DFT results

[transition-state theory on r2SCAN+rVV10 (no better than guessing on published processes)] bare TiN(100) versus amorphous SiO2 with 4.1 OH per nm², initial uptake of MoCl5 after the inhibitor butyl(dimethylamino)dimethylsilane (100 Pa; a layer with a one-molecule gap in each cell wherever it stays), precursor at 10 Pa (remark: this method missed its lab check on sticking probabilities; first steps on ideal surfaces, not a film's selectivity; one patch of a glass that a learned potential made; the slab has a lower form; this approach missed its lab check on selectivity; uptake on SiO2 is rough; uptake on TiN(100) may be too high): base-10 logarithm of the TiN(100)-to-SiO₂ uptake rate ratio at 250 °C = 4.9, base-10 logarithm of the TiN(100)-to-SiO₂ uptake rate ratio at 400 °C = 4.9